Calculated properties

compound; space group; method; formation energy [eV/atom]
intermetallic Co6Ir2Ga7Al2; P-3m1; PBEsol; -0.4